Computed values

compound & symmetry & system & functional & remark & result \\
\hline
Nb4AlSiN2 & P-6m2 & - & r²SCAN & - & ab-plane electron-phonon resistivity at 300 K 61.90 μΩ cm; c-axis electron-phonon resistivity at 300 K 388.2 μΩ cm; λ 0.757; mean free path of electrons at 300 K 2.669 nm \\
Ba2Ta2O7 & Imma & +2.4% shear strain between [001] and [010] & vdW-DF2 & - & strain-induced change in total energy 2.501 meV/atom; shearing stress 2.110 GPa \\
V3Mo3Ge2Si & P-62m & on the lattice of Ti3Mo3Ge2Si & HSE & - & electronic density of states near the Fermi level (within about 0.2 eV) 0.285 states/eV per atom \\
NbVC & I-42d & - & mBEEF & doubtful: it includes the strain energy of another functional's geometry & formation energy per atom -0.4 eV atom⁻¹ \\
orthorhombic Co4IrNi3 & C222, No. 21 & - & LDA & - & magnetization M 1.0 μ_B/atom \\
orthorhombic Li3Cl2At & Imm2, No. 44 & biaxial ε_∥ = +1.2%, (001) plane & GGA-PBEsol & - & average volume per atom 24 Å³ per atom \\
trigonal K3HCl2 & P-3m1, No. 164 & - & GAM & - & average volume per atom 29 Å³ per atom \\
cubic AgYMg2 & F-43m, No. 216 & - & GGA-PBEsol & - & bulk modulus B_0 56 GPa \\
tetragonal GaRhSr & P4/nmm, No. 129 & biaxial ε_∥ = -1.5%, (001) plane & LDA & - & electronic density of states near the Fermi level (within about 0.2 eV) 0.352 states/eV per atom; strain-induced change in total energy 4.215 meV/atom; mean biaxial stress (tension positive) -1.945 GPa \\
orthorhombic ZnZr2N & Cmcm, No. 63 & - & optB88-vdW & - & electronic density of states near the Fermi level (within about 0.2 eV) 0.507 states/eV per atom \\
tetragonal AgLaSb & I4_1md, No. 109 & - & MACE-MPA-0 (machine-learned potential) & - & formation energy per atom -0.7 eV atom⁻¹ \\
MgCu2SiS2TeSe & P1 & - & EV93 & doubtful & directional harmonic mean hole mass ⟨1/m_h*⟩⁻¹ 0.678 m_0 \\
hexagonal TiBaAs2 & P6_3/mmc, No. 194 & keeping the BaHfAs2 lattice & HSE & without LO-TO splitting & maximum zone-center phonon frequency (no LO-TO splitting) 246 cm⁻¹ \\
Mo5WH6 & P-62m & - & r²SCAN & - & density 10.63 g/cm³; avg. NN distance r_NN 2.057 angstrom; cell length a 5.044 angstrom; c-axis length 4.748 angstrom; mean nearest-neighbour (NN) distance of tungsten for a coordination number of 6 2.055 angstrom; mean nearest-neighbour (NN) distance of molybdenum for a coordination number of 6 2.059 angstrom \\
cubic Au3Ir & Pm-3m, No. 221 & - & vdW-DF-cx & - & calculated VBM–CBM gap 0.0 eV \\
trigonal Al4In2N3P3 & P3m1, No. 156 & - & GGA-PBEsol & without LO-TO splitting & maximum zone-center phonon frequency (no LO-TO splitting) 691 cm⁻¹ \\